{"compound": "Ag2ZnMnO4", "space_group": "P2/c", "system": "(010) surface", "method": "r²SCAN+U", "surface energy per unit area [J/m2]": 0.88}
{"compound": "La3AlO6", "space_group": "Cmc21", "system": "(221) surface", "method": "r2SCAN", "remark": "may be polar", "surface energy per unit area [J/m2]": 1.02}
{"compound": "In6WO12", "space_group": "R-3", "system": "(21-31) surface", "method": "r²SCAN+rVV10", "remark": "perhaps lowered by a distortion", "surface energy per unit area [J/m2]": 1.22}
{"compound": "WMoB", "space_group": "Fmmm", "system": "(131) surface", "method": "r2SCAN", "surface energy per unit area [J/m2]": 3.26}